First-principles data

At the LAK + Boltzmann transport with a constant mean free path level, cubic Laves phase Al2Sc (r2SCAN-relaxed structure) (remark: not checked against measurements) shows a three-axis average of the transverse orbital MR at a field-mean free path product of 100 T nm of 1.3 %, a three-axis average of the transverse orbital MR at a field-mean free path product of 1000 T nm of 42 %, an orbital Δρ_∥/ρ_0 averaged over three axes at Bℓ = 100 T·nm of 0.94 % and an orbital Δρ_∥/ρ_0 averaged over three axes at Bℓ = 1000 T·nm of 25 %. According to r2SCAN + SOC + Boltzmann transport with a constant mean free path, hexagonal barium zirconium selenide (P63/mmc) (r2SCAN-relaxed structure) (remark: not checked against measurements; without dispersion, so weakly bound layers or chains may lie too far apart; its Fermi surface is small, so slight doping could change this greatly; it has a gap, or nearly one, in some functional, so may be no metal) has a three-axis average of the transverse orbital MR at a field-mean free path product of 100 T nm of 7.5 %, a three-axis average of the transverse orbital MR at a field-mean free path product of 1000 T nm of 270 %, an orbital Δρ_∥/ρ_0 averaged over three axes at Bℓ = 100 T·nm of 0.18 % and an orbital Δρ_∥/ρ_0 averaged over three axes at Bℓ = 1000 T·nm of 1.6 %. At the r2SCAN + Boltzmann transport with a constant mean free path level, hexagonal Bi2CoHf6 (P-62m) (r2SCAN-relaxed structure) (remark: not checked against measurements) shows a three-axis average of the transverse orbital MR at a field-mean free path product of 100 T nm of 0.69 %, a three-axis average of the transverse orbital MR at a field-mean free path product of 1000 T nm of 28 %, an orbital Δρ_∥/ρ_0 averaged over three axes at Bℓ = 100 T·nm of 0.44 % and an orbital Δρ_∥/ρ_0 averaged over three axes at Bℓ = 1000 T·nm of 20 %. At the PBEsol + Boltzmann transport with a constant mean free path level, tetragonal Ni2P2Sr (I4/mmm) (r2SCAN-relaxed structure) (remark: not checked against measurements) shows a three-axis average of the transverse orbital MR at a field-mean free path product of 100 T nm of 1.1 %, a three-axis average of the transverse orbital MR at a field-mean free path product of 1000 T nm of 35 %, an orbital Δρ_∥/ρ_0 averaged over three axes at Bℓ = 100 T·nm of 0.22 % and an orbital Δρ_∥/ρ_0 averaged over three axes at Bℓ = 1000 T·nm of 7.0 %. At the PBEsol + Boltzmann transport with a constant mean free path level, tetragonal InRuSc2 (P4/mmm) (r2SCAN-relaxed structure) (remark: not checked against measurements) shows a three-axis average of the transverse orbital MR at a field-mean free path product of 100 T nm of 1.2 %, a three-axis average of the transverse orbital MR at a field-mean free path product of 1000 T nm of 34 %, an orbital Δρ_∥/ρ_0 averaged over three axes at Bℓ = 100 T·nm of 0.25 % and an orbital Δρ_∥/ρ_0 averaged over three axes at Bℓ = 1000 T·nm of 3.4 %. According to PBEsol + Boltzmann transport with a constant mean free path, hexagonal B4Ir3Sc (P63/m) (r2SCAN-relaxed structure) (remark: not checked against measurements) has a three-axis average of the transverse orbital MR at a field-mean free path product of 100 T nm of 2.8 %, a three-axis average of the transverse orbital MR at a field-mean free path product of 1000 T nm of 94 %, an orbital Δρ_∥/ρ_0 averaged over three axes at Bℓ = 100 T·nm of 0.80 % and an orbital Δρ_∥/ρ_0 averaged over three axes at Bℓ = 1000 T·nm of 13 %. According to PBEsol + Boltzmann transport with a constant mean free path, aurostibite (gold diantimonide) (r2SCAN-relaxed structure) (remark: not checked against measurements) has a three-axis average of the transverse orbital MR at a field-mean free path product of 100 T nm of 2.1 %, a three-axis average of the transverse orbital MR at a field-mean free path product of 1000 T nm of 43 %, an orbital Δρ_∥/ρ_0 averaged over three axes at Bℓ = 100 T·nm of 1.1 % and an orbital Δρ_∥/ρ_0 averaged over three axes at Bℓ = 1000 T·nm of 24 %. According to PBEsol + Boltzmann transport with a constant mean free path, Ca2In (Pnma) (r2SCAN structure, axes b < a < c) (remark: not checked against measurements) has a three-axis average of the transverse orbital MR at a field-mean free path product of 100 T nm of 3.6 %, a three-axis average of the transverse orbital MR at a field-mean free path product of 1000 T nm of 93 %, an orbital Δρ_∥/ρ_0 averaged over three axes at Bℓ = 100 T·nm of 1.6 % and an orbital Δρ_∥/ρ_0 averaged over three axes at Bℓ = 1000 T·nm of 27 %. At the LAK + Boltzmann transport with a constant mean free path level, π-phase Al9FeMg3Si5 (r2SCAN-relaxed structure) (remark: not checked against measurements) shows a three-axis average of the transverse orbital MR at a field-mean free path product of 100 T nm of 2.0 %, a three-axis average of the transverse orbital MR at a field-mean free path product of 1000 T nm of 66 %, an orbital Δρ_∥/ρ_0 averaged over three axes at Bℓ = 100 T·nm of 1.1 % and an orbital Δρ_∥/ρ_0 averaged over three axes at Bℓ = 1000 T·nm of 22 %. At the HSE06 + Boltzmann transport with a constant mean free path level, 6H-AlCaSi (P63/mmc) (r2SCAN-relaxed structure) (remark: not checked against measurements) shows a three-axis average of the transverse orbital MR at a field-mean free path product of 100 T nm of 1.5 %, a three-axis average of the transverse orbital MR at a field-mean free path product of 1000 T nm of 57 %, an orbital Δρ_∥/ρ_0 averaged over three axes at Bℓ = 100 T·nm of 0.37 % and an orbital Δρ_∥/ρ_0 averaged over three axes at Bℓ = 1000 T·nm of 8.1 %. According to PBEsol + Boltzmann transport with a constant mean free path, tetragonal As2CuY (P4/nmm) (r2SCAN-relaxed structure) (remark: not checked against measurements) has a three-axis average of the transverse orbital MR at a field-mean free path product of 100 T nm of 1.6 %, a three-axis average of the transverse orbital MR at a field-mean free path product of 1000 T nm of 54 %, an orbital Δρ_∥/ρ_0 averaged over three axes at Bℓ = 100 T·nm of 0.74 % and an orbital Δρ_∥/ρ_0 averaged over three axes at Bℓ = 1000 T·nm of 8.2 %. According to r2SCAN + SOC + Boltzmann transport with a constant mean free path, cubic CLu3Tl (Pm-3m) (r2SCAN-relaxed structure) (remark: not checked against measurements; its Fermi surface is small, so slight doping could change this greatly) has a three-axis average of the transverse orbital MR at a field-mean free path product of 100 T nm of 6.7 %, a three-axis average of the transverse orbital MR at a field-mean free path product of 1000 T nm of 250 %, an orbital Δρ_∥/ρ_0 averaged over three axes at Bℓ = 100 T·nm of 2.9 % and an orbital Δρ_∥/ρ_0 averaged over three axes at Bℓ = 1000 T·nm of 21 %. According to r2SCAN + SOC + Boltzmann transport with a constant mean free path, orthorhombic GeIrY (Pnma) (r²SCAN geometry, b < a < c setting) (remark: not checked against measurements) has a three-axis average of the transverse orbital MR at a field-mean free path product of 100 T nm of 0.98 %, a three-axis average of the transverse orbital MR at a field-mean free path product of 1000 T nm of 33 %, an orbital Δρ_∥/ρ_0 averaged over three axes at Bℓ = 100 T·nm of 0.30 % and an orbital Δρ_∥/ρ_0 averaged over three axes at Bℓ = 1000 T·nm of 9.4 %. According to r2SCAN + Boltzmann transport with a constant mean free path, CaCd2 (Imma) (r2SCAN structure, axes a < b < c) (remark: not checked against measurements) has a three-axis average of the transverse orbital MR at a field-mean free path product of 100 T nm of 3.3 %, a three-axis average of the transverse orbital MR at a field-mean free path product of 1000 T nm of 68 %, an orbital Δρ_∥/ρ_0 averaged over three axes at Bℓ = 100 T·nm of 1.7 % and an orbital Δρ_∥/ρ_0 averaged over three axes at Bℓ = 1000 T·nm of 29 %. According to r2SCAN + Boltzmann transport with a constant mean free path, antifluorite dirhodium phosphide (r2SCAN-relaxed structure) (remark: not checked against measurements) has a three-axis average of the transverse orbital MR at a field-mean free path product of 100 T nm of 0.28 %, a three-axis average of the transverse orbital MR at a field-mean free path product of 1000 T nm of 13 %, an orbital Δρ_∥/ρ_0 averaged over three axes at Bℓ = 100 T·nm of 0.074 % and an orbital Δρ_∥/ρ_0 averaged over three axes at Bℓ = 1000 T·nm of 2.0 %. At the HSE06 + Boltzmann transport with a constant mean free path level, monoclinic NiSc3Si3 (C2/m) (r²SCAN geometry, b < a < c setting) (remark: not checked against measurements) shows a three-axis average of the transverse orbital MR at a field-mean free path product of 100 T nm of 1.7 %, a three-axis average of the transverse orbital MR at a field-mean free path product of 1000 T nm of 44 %, an orbital Δρ_∥/ρ_0 averaged over three axes at Bℓ = 100 T·nm of 1.0 % and an orbital Δρ_∥/ρ_0 averaged over three axes at Bℓ = 1000 T·nm of 26 %. At the r2SCAN + Boltzmann transport with a constant mean free path level, hexagonal RhSi3Y2 (P63/mmc) (r2SCAN-relaxed structure) (remark: not checked against measurements) shows a three-axis average of the transverse orbital MR at a field-mean free path product of 100 T nm of 4.7 %, a three-axis average of the transverse orbital MR at a field-mean free path product of 1000 T nm of 100 %, an orbital Δρ_∥/ρ_0 averaged over three axes at Bℓ = 100 T·nm of 2.1 % and an orbital Δρ_∥/ρ_0 averaged over three axes at Bℓ = 1000 T·nm of 24 %. At the HSE06 + Boltzmann transport with a constant mean free path level, pyrite-type palladium diantimonide (r2SCAN-relaxed structure) (remark: not checked against measurements) shows a three-axis average of the transverse orbital MR at a field-mean free path product of 100 T nm of 3.8 %, a three-axis average of the transverse orbital MR at a field-mean free path product of 1000 T nm of 120 %, an orbital Δρ_∥/ρ_0 averaged over three axes at Bℓ = 100 T·nm of 0.90 % and an orbital Δρ_∥/ρ_0 averaged over three axes at Bℓ = 1000 T·nm of 10 %. According to r2SCAN + SOC + Boltzmann transport with a constant mean free path, tetragonal Be2Ta3 (P4/mbm) (r2SCAN-relaxed structure) (remark: not checked against measurements) has a three-axis average of the transverse orbital MR at a field-mean free path product of 100 T nm of 1.8 %, a three-axis average of the transverse orbital MR at a field-mean free path product of 1000 T nm of 39 %, an orbital Δρ_∥/ρ_0 averaged over three axes at Bℓ = 100 T·nm of 0.26 % and an orbital Δρ_∥/ρ_0 averaged over three axes at Bℓ = 1000 T·nm of 5.5 %. According to PBEsol + Boltzmann transport with a constant mean free path, tetragonal MgRuSn4 (I4/mcm) (r2SCAN-relaxed structure) (remark: not checked against measurements) has a three-axis average of the transverse orbital MR at a field-mean free path product of 100 T nm of 5.2 %, a three-axis average of the transverse orbital MR at a field-mean free path product of 1000 T nm of 130 %, an orbital Δρ_∥/ρ_0 averaged over three axes at Bℓ = 100 T·nm of 2.3 % and an orbital Δρ_∥/ρ_0 averaged over three axes at Bℓ = 1000 T·nm of 27 %. At the r2SCAN + SOC + Boltzmann transport with a constant mean free path level, tetragonal B2Co2La (I4/mmm) (r2SCAN-relaxed structure) (remark: not checked against measurements) shows a three-axis average of the transverse orbital MR at a field-mean free path product of 100 T nm of 0.68 %, a three-axis average of the transverse orbital MR at a field-mean free path product of 1000 T nm of 19 %, an orbital Δρ_∥/ρ_0 averaged over three axes at Bℓ = 100 T·nm of 0.31 % and an orbital Δρ_∥/ρ_0 averaged over three axes at Bℓ = 1000 T·nm of 9.6 %. At the r2SCAN + Boltzmann transport with a constant mean free path level, orthorhombic CaIn4Rh (Pmma) (structure optimized with r2SCAN, axes chosen so that a > c > b) (remark: not checked against measurements) shows a three-axis average of the transverse orbital MR at a field-mean free path product of 100 T nm of 1.4 %, a three-axis average of the transverse orbital MR at a field-mean free path product of 1000 T nm of 40 %, an orbital Δρ_∥/ρ_0 averaged over three axes at Bℓ = 100 T·nm of 0.54 % and an orbital Δρ_∥/ρ_0 averaged over three axes at Bℓ = 1000 T·nm of 9.7 %. At the r2SCAN + Boltzmann transport with a constant mean free path level, C36 NbZn2 (P63/mmc) (r2SCAN-relaxed structure) (remark: not checked against measurements) shows a three-axis average of the transverse orbital MR at a field-mean free path product of 100 T nm of 2.4 %, a three-axis average of the transverse orbital MR at a field-mean free path product of 1000 T nm of 66 %, an orbital Δρ_∥/ρ_0 averaged over three axes at Bℓ = 100 T·nm of 0.56 % and an orbital Δρ_∥/ρ_0 averaged over three axes at Bℓ = 1000 T·nm of 9.1 %. According to r2SCAN + Boltzmann transport with a constant mean free path, Pt2Ga3 (P-3m1) (r2SCAN structure) (remark: not checked against measurements) has a three-axis average of the transverse orbital MR at a field-mean free path product of 100 T nm of 0.93 %, a three-axis average of the transverse orbital MR at a field-mean free path product of 1000 T nm of 30 %, an orbital Δρ_∥/ρ_0 averaged over three axes at Bℓ = 100 T·nm of 0.46 % and an orbital Δρ_∥/ρ_0 averaged over three axes at Bℓ = 1000 T·nm of 11 %.